First-principles data

Q: What does r²SCAN give for Nb2CSi (Pmmn) (at 6 GPa)?
A: The calculated band gap is 0.0 eV.

Task: estimate the SevenNet-l3i5 (machine-learned potential) result for Ba2GaSbO6 (P4/mmm).
Answer: elastic constant C44 93.56 GPa, Poisson's ratio (Hill average) 0.215, longitudinal speed of sound in a polycrystal 5.870 km/s, transverse speed of sound in a polycrystal 3.538 km/s and elastic Debye temperature 484.9 K

Task: estimate the PBEsol result for Mg2GeSiO6 (R3, rhombohedral).
Answer: lowest optical phonon at the zone centre (negative if imaginary) 240.0 cm⁻¹

Q: What does PBEsol give for Zn2CdMg2Te5 (Imm2, orthorhombic)?
A: The volume is 31 Å³ per atom.

Task: estimate the PBEsol result for BAlNSb (Pmm2, orthorhombic).
Answer: volume 14 Å³ per atom

Q: What does PBEsol give for TaGeSi (Pmc21) (on the lattice of MoGeSi)?
A: The density of states within about 0.4 eV of the Fermi level is 0.437 states/eV per atom.

Q: What does PBE+D3(BJ) give for NbSnS2Se2 (P2/m) (-1.6% biaxial strain in the (100) plane)?
A: The longest distance from Sn to its first shell of neighbours is 2.724 Å and the strain normal to the (100) plane is 1.169 %.

Q: What does PBE+D3(BJ) give for Ga4TeSe2S (P3m1, trigonal) (-3.6% biaxial (0001) strain at constant perpendicular cell length)?
A: The mean distance to the nearest neighbour is 2.434 Å, the shortest distance from S to its first shell of neighbours is 2.365 Å and the longest distance from S to its first shell of neighbours is 2.365 Å.

Q: What does r²SCAN+rVV10 give for BN (P-6m2) (+2% biaxial strain in the (0001) plane, other dimensions held) (remark: doubtful: the k-points may have missed a band edge, or a crossing of bands)?
A: The electron effective mass is 0.76 electron masses.

Task: estimate the PBEsol result for Ru (external pressure of 8 GPa).
Answer: lowest optical phonon at the zone centre (negative if imaginary) 202.6 cm⁻¹

Task: estimate the r²SCAN result for NbTaNa2O6 (R3, rhombohedral) (under biaxial strain of +2% in the (0001) plane).
Answer: energy relative to the unstrained cell 7.221 meV/atom and mean in-plane stress, positive in tension 4.915 GPa

Task: estimate the PET-OMat-S (machine-learned potential) result for Co2NiPt (I4/mmm).
Answer: elastic constant C44 118.5 GPa, Poisson's ratio (Hill average) 0.261, longitudinal speed of sound in a polycrystal 4.795 km/s, transverse speed of sound in a polycrystal 2.728 km/s and elastic Debye temperature 392.6 K

Q: What does MEAM (force field) give for AlN (under uniaxial strain of +1.2% in the [11-20] direction)?
A: The energy relative to the unstrained cell is 0.754 meV/atom and the uniaxial stress, positive in tension is 1.616 GPa.

Task: estimate the PBEsol result for TiZrHf2O8 (Pm, monoclinic) (under biaxial strain of +4.5% in the (010) plane) (remark: doubtful).
Answer: hole mass (harmonic mean over directions) 1.191 m_e

Task: estimate the PBEsol result for Zn2CdMgO4 (P3m1, trigonal) (P3m1 ordered phase, 30% dissimilar pairs).
Answer: formation energy -1.6 eV per atom

Q: What does PBEsol give for Fe3Li3TeO8 (R-3m, rhombohedral) (under uniaxial strain of -0.8% in the [0001] direction) (remark: doubtful)?
A: The density of states within about 0.4 eV of the Fermi level is 0.399 states/eV per atom and the spin polarisation near the Fermi level is -86.16 %.

Q: What does PBE give for GeTiO4 (P21/c)?
A: The mean distance from the Ti site to its 6 nearest neighbours is 1.973 Å.

Q: What does LDA give for Si?
A: The calculated band gap is 0.5 eV.
Measurements on it find a band gap of 1.1 eV (crystalline).

Q: What does PBEsol give for VHfCu2O4 (P4/mmm, tetragonal) (external pressure of 8 GPa)?
A: The volume is 10 Å³ per atom.

Q: What does WC give for ScRhLi2O4 (P-3m1, trigonal)?
A: The calculated band gap is 1.0 eV.

Task: estimate the PBEsol result for V3MoSe8 (C2/m, monoclinic) (-2.4% biaxial (001) strain at constant perpendicular cell length).
Answer: calculated band gap 0.0 eV

Q: What does HSE06 give for Ca3ZnO4 (Pm-3m)?
A: The calculated smallest direct gap is 2.442 eV.

Q: What does r²SCAN give for Hf4Ir7Co (C2/m) (remark: doubtful: it includes the strain energy of another functional's geometry)?
A: The formation energy is -0.7 eV per atom.

Q: What does HSE06 give for Al2GaInSb4 (P1, triclinic) (P1 ordered phase, 50% dissimilar pairs) (remark: doubtful: it includes the strain energy of another functional's geometry)?
A: The energy relative to the Cm order with 46% unlike pairs is 0.532 meV/atom.